Simulation summary

crystal, space group, case, functional, remark, result
La2TiCoS6, No. 225, -, PBE, doubtful: it includes the strain energy of another functional's geometry, formation enthalpy -1.35 eV atom⁻¹
PdPtSi2, No. 11, -, PBE, -, ρ_calc 9.754 g/cc; average nearest-neighbour interatomic distance 2.445 Å; a-axis lattice constant 5.616 Å; unit-cell parameter b 3.587 Å; cell length c 6.046 Å; β angle of the conventional unit cell 90.15 degrees
NiCoF2Cl2, No. 65, -, PBE, -, ρ_calc 4.111 g/cc; average nearest-neighbour interatomic distance 2.182 Å; a-axis lattice constant 6.757 Å; unit-cell parameter b 8.051 Å; cell length c 3.364 Å; average distance from the Ni site to its 2 nearest neighbors 2.102 Å
demicheleite-(Br) (BiSBr), Pnma, +1.5% uniaxial strain along [010], PBE+D3(BJ), -, longest Bi bond length in the first coordination shell 3.047 Å; average lateral strain -0.577 %